DFT results

Zn2HfSiO6 (R3) by MACE-MPA-0 (machine-learned potential) => shear modulus (Hill average) 99.49 GPa, Young's modulus (Hill average) 256.9 GPa, elastic constant C11 389.7 GPa, elastic constant C12 164.5 GPa, elastic constant C13 132.9 GPa, elastic constant C33 256.0 GPa
Ni2AgAl2 (R-3m) by PET-OMat-S (machine-learned potential) => shear modulus (Hill average) 45.56 GPa, Young's modulus (Hill average) 121.7 GPa, elastic constant C11 176.0 GPa, elastic constant C12 110.0 GPa, elastic constant C13 75.95 GPa, elastic constant C33 234.0 GPa
Li2AgF3 (P63/mcm) by WC => shear modulus (Hill average) 21.87 GPa, Young's modulus (Hill average) 59.23 GPa, energy relative to the P-3m1 structure 65.91 meV/atom, Poisson's ratio (Hill average) 0.354
tetramanganese nitride (Mn4N) (Pm-3m) by SevenNet-0 (machine-learned potential) => shear modulus (Hill average) 61.15 GPa, Young's modulus (Hill average) 169.4 GPa, elastic constant C11 350.7 GPa, elastic constant C12 192.6 GPa, elastic constant C44 51.44 GPa
gamma′-trinickel aluminide (Pm-3m) by EAM (force field) => shear modulus (Hill average) 43.51 GPa, Young's modulus (Hill average) 115.8 GPa, elastic constant C11 146.2 GPa, elastic constant C12 98.27 GPa, elastic constant C44 64.84 GPa, Poisson's ratio (Hill average) 0.331 [expt.: shear modulus 77.8 GPa (L1_2), Young's modulus 201 GPa (γ', polycrystalline average), C11 230 GPa (L1_2, extrapolated to 0 K), C12 149 GPa, C44 125 GPa (L1_2, single crystal, 298 K), Poisson's ratio 0.308 (γ', polycrystalline average)]
Pb2NCl (R-3m) by PET-OMAD-S (machine-learned potential) => shear modulus (Hill average) 22.52 GPa, Young's modulus (Hill average) 59.78 GPa, elastic constant C11 80.77 GPa, elastic constant C12 36.45 GPa, elastic constant C13 46.42 GPa, elastic constant C33 109.6 GPa
YAg2Al3 (P6/mmm) by PET-OMat-S (machine-learned potential) => shear modulus (Hill average) 38.49 GPa, Young's modulus (Hill average) 100.5 GPa, elastic constant C11 126.7 GPa, elastic constant C12 65.57 GPa, elastic constant C13 59.71 GPa, elastic constant C33 157.8 GPa
Pb3CdSeTe3 (Amm2) by GFN1-xTB (tight binding) => shear modulus (Hill average) 30.13 GPa, Young's modulus (Hill average) 79.58 GPa, Poisson's ratio (Hill average) 0.321, longitudinal speed of sound in a polycrystal 3.644 km/s, transverse speed of sound in a polycrystal 1.872 km/s, elastic Debye temperature 203.5 K
MgI2 (P42/nmc) by r2SCAN+D3(BJ) => shear modulus (Hill average) 5.74 GPa, Young's modulus (Hill average) 14.88 GPa, elastic constant C11 32.42 GPa, elastic constant C12 1.74 GPa, elastic constant C13 7.95 GPa
Sn3Ge3N8 (Imm2) by MACE-MPA-0 (machine-learned potential) => shear modulus (Hill average) 96.48 GPa, Young's modulus (Hill average) 247.3 GPa, Poisson's ratio (Hill average) 0.282, Vickers hardness (empirical estimate) 14.57 GPa, longitudinal speed of sound in a polycrystal 6.799 km/s, transverse speed of sound in a polycrystal 3.748 km/s
WReS6 (P4/mmm) by PET-MAD-S 1.6 (machine-learned potential) => shear modulus (Hill average) 38.96 GPa, Young's modulus (Hill average) 106.6 GPa, elastic constant C11 290.8 GPa, elastic constant C12 62.20 GPa, elastic constant C13 54.64 GPa, elastic constant C33 291.1 GPa
indium metal (In) (I4/mmm) by PET-OMAD-S (machine-learned potential) (remark: doubtful) => shear modulus (Hill average) 5.57 GPa, Young's modulus (Hill average) 16.00 GPa, elastic constant C11 55.03 GPa, elastic constant C12 28.60 GPa, elastic constant C13 41.49 GPa, elastic constant C33 45.71 GPa [expt.: shear modulus 3.68 GPa (A6), Young's modulus 10.8 GPa (in tension), C11 44.5 GPa (single crystal, 293 K), C12 38.7 GPa (single crystal, extrapolated to 0 K, normal state), C13 41 GPa (tetragonal, In type), C33 44.4 GPa (single crystal, 293 K)]
SrMgSe2 (R-3m) by PET-OMat-S+D3(BJ) (machine-learned potential) => shear modulus (Hill average) 30.65 GPa, Young's modulus (Hill average) 77.38 GPa, elastic constant C11 90.06 GPa, elastic constant C12 36.79 GPa, elastic constant C13 35.33 GPa, elastic constant C33 93.12 GPa
NaAgS (Pnma) by SevenNet-0 (machine-learned potential) => shear modulus (Hill average) 10.50 GPa, Young's modulus (Hill average) 27.23 GPa, Poisson's ratio (Hill average) 0.297, longitudinal speed of sound in a polycrystal 3.093 km/s, transverse speed of sound in a polycrystal 1.663 km/s, elastic Debye temperature 192.3 K
ScNbB2 (Pmc21) by MACE-MPA-0 (machine-learned potential) => shear modulus (Hill average) 114.9 GPa, Young's modulus (Hill average) 279.7 GPa, Poisson's ratio (Hill average) 0.217, longitudinal speed of sound in a polycrystal 7.660 km/s, transverse speed of sound in a polycrystal 4.603 km/s, elastic Debye temperature 658.2 K
GeSi4 (C2/m) by r2SCAN+SOC => shear modulus (Hill average) 66.53 GPa, Young's modulus (Hill average) 160.8 GPa, Poisson's ratio (Hill average) 0.209, Vickers hardness (empirical estimate) 10.05 GPa, longitudinal speed of sound in a polycrystal 7.789 km/s [expt.: Si0.8Ge0.2 (alloy, Fd-3m): Young's modulus 141 GPa (polycrystal, n-type, spark plasma sintered, nanoindentation), Poisson's ratio 0.235 (polycrystal, n-type, ball milled and hot pressed), nanoindentation hardness 13.7 GPa (polycrystal, n-type, spark plasma sintered)]
Al5P2As2Sb (I-4m2) by DFT-PBEsol => shear modulus (Hill average) 38.70 GPa, Young's modulus (Hill average) 98.66 GPa, elastic constant C11 133.6 GPa, elastic constant C12 31.09 GPa, elastic constant C13 55.21 GPa
MgCdSe2 (R-3m), on the lattice of MgZnSe2 by DFT-PBEsol => shear modulus (Hill average) 48.15 GPa, Young's modulus (Hill average) 125.3 GPa, elastic constant C11 168.1 GPa, elastic constant C12 66.53 GPa, elastic constant C13 80.46 GPa
Ni4SnSi (P-6m2) by SevenNet-l3i5 (machine-learned potential) => shear modulus (Hill average) 18.63 GPa, Young's modulus (Hill average) 54.01 GPa, elastic constant C11 228.4 GPa, elastic constant C12 219.1 GPa, elastic constant C13 104.2 GPa, elastic constant C33 296.6 GPa
bismuth antimonate (BiSbO4) (Cmmm) by PET-MAD-S 1.6 (machine-learned potential) => shear modulus (Hill average) 56.03 GPa, Young's modulus (Hill average) 149.4 GPa, Poisson's ratio (Hill average) 0.334, longitudinal speed of sound in a polycrystal 5.425 km/s, transverse speed of sound in a polycrystal 2.710 km/s, elastic Debye temperature 372.8 K
NbCrAlC (P63mc) by MACE-MPA-0 (machine-learned potential) => shear modulus (Hill average) 96.90 GPa, Young's modulus (Hill average) 246.2 GPa, elastic constant C11 299.2 GPa, elastic constant C12 123.8 GPa, elastic constant C13 119.1 GPa, elastic constant C33 285.5 GPa
zinc-blende SiGe by DFT-PBEsol => shear modulus (Hill average) 57.52 GPa, Young's modulus (Hill average) 139.6 GPa, energy relative to the P-6m2 structure -4.18 meV/atom, Poisson's ratio (Hill average) 0.213, Vickers hardness (empirical estimate) 8.686 GPa
pyrochlore silver tantalate by DFT-PBE => shear modulus (Hill average) 59.13 GPa, Young's modulus (Hill average) 153.6 GPa, elastic constant C11 190.4 GPa, elastic constant C12 95.84 GPa, elastic constant C44 68.65 GPa
fcc platinum by PET-OMat-S (machine-learned potential) => shear modulus (Hill average) 46.08 GPa, Young's modulus (Hill average) 130.2 GPa, elastic constant C11 277.2 GPa, elastic constant C12 237.2 GPa, elastic constant C44 79.70 GPa [expt.: shear modulus 64 GPa (fcc), Young's modulus 166 GPa (fcc), C11 347 GPa (cubic, single crystal, 298 K), C12 254 GPa (fcc), C44 76.5 GPa (fcc)]
Al4P3N (P-43m) by GFN1-xTB (tight binding) => shear modulus (Hill average) 35.76 GPa, Young's modulus (Hill average) 92.33 GPa, elastic constant C11 107.3 GPa, elastic constant C12 56.76 GPa, elastic constant C44 45.14 GPa, Poisson's ratio (Hill average) 0.291
Y3InN4 (R-3m) by DFT (LDA) => shear modulus (Hill average) 108.2 GPa, Young's modulus (Hill average) 271.2 GPa, elastic constant C11 347.4 GPa, elastic constant C12 109.6 GPa, elastic constant C13 100.9 GPa
HfZr2NbO8 (P-4m2) by SevenNet-0 (machine-learned potential) => shear modulus (Hill average) 32.49 GPa, Young's modulus (Hill average) 91.23 GPa, elastic constant C11 307.2 GPa, elastic constant C12 204.9 GPa, elastic constant C13 64.90 GPa, elastic constant C33 217.4 GPa
CuAu-I ordered InGaAs2 by DFT-PBEsol (remark: doubtful) => shear modulus (Hill average) 30.30 GPa, Young's modulus (Hill average) 78.33 GPa, elastic constant C11 104.8 GPa, elastic constant C12 35.04 GPa, elastic constant C13 48.27 GPa, elastic constant C33 93.43 GPa
CoPtPd2Si4 (Pm) by PET-OMat-S (machine-learned potential) => shear modulus (Hill average) 65.37 GPa, Young's modulus (Hill average) 172.6 GPa
zinc-blende gallium monophosphide by AM05 => shear modulus (Hill average) 52.92 GPa, Young's modulus (Hill average) 130.7 GPa, elastic constant C11 132.2 GPa, elastic constant C12 57.03 GPa, elastic constant C44 66.54 GPa [expt.: shear modulus 56.5 GPa, Young's modulus 140 GPa, C11 140.5 GPa (cubic), C12 62.03 GPa, C44 71.6 GPa (zincblende)]
tin(II) oxide (SnO) (Pmn21) by rev-vdW-DF2 => shear modulus (Hill average) 13.22 GPa, Young's modulus (Hill average) 32.33 GPa, energy relative to the P4/nmm structure 79.28 meV/atom, Poisson's ratio (Hill average) 0.223
Ga2AlP3 (P3m1) by DFT-PBE => shear modulus (Hill average) 49.89 GPa, Young's modulus (Hill average) 123.6 GPa, elastic constant C11 154.3 GPa, elastic constant C12 46.13 GPa, elastic constant C13 36.48 GPa